At the r²SCAN ΔSCF on r²SCAN+rVV10 geometries level, a C atom (in C5H9O2; bonded to H, O and 2 C) of reacted acetylacetone (enol) (turned into C5H9O2 (with H from the slab, on Si)) on α-cristobalite SiO2(101) with 4.9 Si-H per nm² (coverage 0.61 per nm²) (remark: not checked against measurements; other products may be lower) shows a C 1s XPS chemical shift with respect to the C atom of gaseous acetylacetone that is bonded to O and 2 C and lies 1.25, 1.43 and 1.50 Å from its non-hydrogen neighbours of -0.89 eV, an initial-state part of the C 1s shift (relative to C bonded to O and 2 C in gaseous Hacac, 1.25, 1.43 and 1.50 Å from its heavy neighbours) of -0.27 eV and a final-state (screening) part of the C 1s shift (relative to C bonded to O and 2 C in gaseous Hacac, 1.25, 1.43 and 1.50 Å from its heavy neighbours) of -0.62 eV.
According to r²SCAN ΔSCF on r²SCAN+rVV10 geometries, a C atom (bonded to 3 C and Ru) of intact adsorbed Ru(EtCp)2 on clean m-HfO2(001) (0.95 nm⁻² coverage) (remark: not checked against measurements; the surface is metastable, as it has a lower form; partly dissociated, with a bond stretched by over 18%; a bond of the surface opens) has a core-level C 1s binding-energy shift (relative to C bonded to 3 C and Ru in gaseous Ru(EtCp)2) of 0.68 eV, an initial-state part of the C 1s shift (relative to C bonded to 3 C and Ru in gaseous Ru(EtCp)2) of 1.61 eV and a final-state (screening) part of the C 1s shift (relative to C bonded to 3 C and Ru in gaseous Ru(EtCp)2) of -0.93 eV.
According to r²SCAN ΔSCF on r²SCAN+rVV10 geometries, a C atom (bonded to 3 H and C; C-C 1.53 Å) of intact adsorbed ZnEt2 on (2×2)-O/Ru(0001) (0.25 ML, hcp hollow) (0.57 nm⁻² coverage) (remark: not checked against measurements; at best metastable, as a reacted form is lower) has a C 1s CLS (reference: C bonded to 3 H and C in gas-phase Et2Zn, work function φ of the adsorbate-free surface added) of -1.07 eV, an initial-state part of the C 1s shift (relative to C bonded to 3 H and C in gaseous ZnEt2, after adding the adsorbate-free surface's work function) of 0.78 eV and a final-state (screening) part of the C 1s shift (relative to C bonded to 3 H and C in gaseous ZnEt2, after adding the adsorbate-free surface's work function) of -1.85 eV.